Computed values

Calculations on Ba2ScBiZr2O9 (Cmmm) with r²SCAN yield an E_form of -3.17 eV/atom.
Calculations on rock-salt YSb (Fm-3m) with PBEsol yield a calculated energy gap of 0.00 eV.
Calculations on FeS (P63/mmc) (on the lattice of VS) with r²SCAN yield a magnetic moment per atom of 1.71 μ_B/atom.
With MACE-MPA-0 (machine-learned potential), we obtain for YScSe2O6F2 (Pm) (-0.8% biaxial strain in the (010) plane) an elastic strain energy of 0.974 meV/atom and a ⟨σ_∥⟩ (tension positive) of -1.219 GPa.
With r²SCAN, we obtain for hexagonal UCuGa (P-62m) (remark: doubtful) a lowest Γ-point phonon frequency excluding acoustic modes (imaginary reported as negative) of -115.6 cm⁻¹.
With MACE-MPA-0 (machine-learned potential), we obtain for In5N3P2 (R3m) an E_form of 0.08 eV/atom.
With PET-OMat-S (machine-learned potential), we obtain for trigonal In₂Ga₂PSb₃ (P3m1) (at the lattice parameters of In₂Ga₂AsSb₃) a bulk modulus B of 37 GPa.
Calculations on rhombohedral HfZr₇C₄N (R3m) with MS-PBEl yield a density of states N(E) averaged over approximately E_F ± 0.4 eV of 0.358 states/eV per atom.